| crystal | symmetry | system | theory | remark | result |
|---|---|---|---|---|---|
| (111)-oriented TiN with O on every N site of the next growth layer and H attached to one of every three such O atoms | - | surface O atom (bonded to 3 Ti, and to Si of the adsorbate; 0.1 Å above the adsorbate-free surface's top heavy atom) beside the adsorbed product of the step O-H* + SiH3(NiPr2) → O-SiH3* + HNiPr2, adsorbed at a surface density of 1.08 × 10¹⁴ per cm² | r2SCAN on r2SCAN+rVV10 geometries | an idealized termination; the product may have lower forms | Bader charge of O (ground state) -1.52 e; Bader charge of O (with the core hole, counting its charge) -0.93 e |
| gaseous Rh(SiHCl2)(CO)4 | - | - | ωB97X-D3(BJ) | - | dipole moment 3.04 D |
| monoclinic HfO2 | P21/c | Ta on Hf's site next to interstitial H, charge -1, spin 1/2, about C1 symmetry, nucleus: O with 2 Hf at 2.02 to 2.12 Å and 1 Ta at 2.07 Å, 2.07 Å from the atom with the most spin | r2SCAN on HSE06 geometries | - | quadrupole coupling eQVzz/h of ¹⁷O -1.18 MHz; net spin on the atom (in its Voronoi cell) 0.039 electrons |
| monoclinic Ga₂O₃ | - | pair made of Ga-site Zn and Ga-site Zr, charge 0, on the Ga site with 6 O at 1.94 to 2.07 Å, atom: O with 1 Ga at 1.83 Å, 1 Zr at 1.97 Å and 1 Zn at 2.09 Å, 2.0 Å from the defect | PBEsol ΔSCF on r2SCAN geometries | such values missed their lab check | core-level O 1s binding-energy shift (relative to the same site in the perfect crystal) -0.07 eV; core-level O 1s binding-energy shift (relative to the mean over O's sites in the perfect crystal) -0.29 eV |
| amorphous oxide of In and Ga in the atomic ratio 1:5 | - | Ga atom (neighbours O at 1.90, 1.91, 1.93 and 1.94 Å; H at 1.71 Å; nearest metal Ga at 2.84 Å; 1.71 Å from the defect) at an O vacancy with one H 2.9 Å away (charge -1; as H on metal; the missing O was bonded to 4 Ga; the metals nearest to the vacant site are Ga at 1.4 Å, Ga at 1.5 Å, Ga at 2.4 Å, Ga at 3.5 Å and Ga at 3.8 Å) | r2SCAN ΔSCF | not checked against measurements; a learned potential made the glass; metals trap two of the electrons, and in HSE06 such forms are almost never as stable as charge +1; without the cell's charged background, about 0.2 eV higher per unit of positive charge | core-level Ga 2p binding-energy shift (relative to its element's mean in the defect-free film) -0.19 eV |
| the reaction CH3C* → CH2C* + H* on Al-terminated D023-ZrAl3(110) | - | - | rev-vdW-DF2 | - | C-H distance in the transition state (breaking bond) 1.66 Å; magnitude of the transition state's imaginary frequency (rigid slab) 552 cm-1; net Bader charge on the adsorbate in the transition state -2.19 e; zero-point correction to the forward barrier -0.16 eV |
| CoTi | Pm-3m | C trapped at a vacancy of Co, C next to 2 Co and 4 Ti | RPBE on rescaled r2SCAN geometries | not checked against measurements; run without spin, though r2SCAN and PBEsol would make the crystal ferromagnetic; a site further from the vacancy may bind it more | binding energy of interstitial C to the vacancy (positive if they attract, without zero-point energy) -0.11 eV; binding energy of interstitial C to the vacancy (positive if they attract, with zero-point energy from r2SCAN) -0.11 eV |
| Ir(CH3C(O)CHC(CH2)O)(acac)2 adsorbed on Ir(100) | - | acac: acetylacetonate | r2SCAN+rVV10//rev-vdW-DF2 | the same calculation in rev-vdW-DF2 missed its lab check | formation energy (against Ir(s), CH4(g), H2O(g) and H2(g)) 14.13 eV |
| Ta-doped β-Ga₂O₃ (C2/m, 4.17% of Ga sites substituted, 1.6×10²¹ cm⁻³) | - | uncharged dopants in a regular array, each next to 6 oxygen atoms, r2SCAN lattice as before doping, mirror-only site symmetry, SOC ignored | TASK on r2SCAN geometries | not checked against measurements; dopant states pin the Fermi level, so the carrier count is an estimate | shift on doping of the lowest level into which the conduction band edge splits (majority spin) -0.243 eV; spectral weight of the lowest level into which the conduction band edge splits (majority spin) 24 %; shift on doping of the second-lowest level into which the conduction band edge splits (majority spin) 0.064 eV; spectral weight of the second-lowest level into which the conduction band edge splits (majority spin) 73 % |
| surface reaction HCOOH_ads → COOH_ads + H_ads on Mo(321) with 1.2 × 10¹⁴ cm⁻² of preadsorbed C₆H₆ | - | 1.67 nm² surface supercell | RPBE//rev-vdW-DF2 | any barrier to entering the layer is left out | energy of the transition state relative to the gas-phase reactant -0.63 eV |
| fluorinated α-Al₂O₃(0001), θ(F) = 15.3 nm⁻² | - | reaction Al(CH3COO)2* + F* → Al vacancy + AlF(CH3COO)2(g) at a top Al atom (originally bonded to 3 O and 3 F), surface unit cell of 1.37 nm² | HSE06-D3(BJ)//r2SCAN+rVV10 | not checked against measurements | desorption energy of the etch product 2.79 eV |
| zinc-blende ZnSe | - | Zn-site Sn, overall spin moment 0 μB when the defect charge is +2, 1 μB when it is +1 | HISS | from an extrapolated curve; such barriers missed their lab check, and real ones can be far lower | classical capture barrier from the configuration-coordinate curves (electron capture at charge +2) 0.28 eV |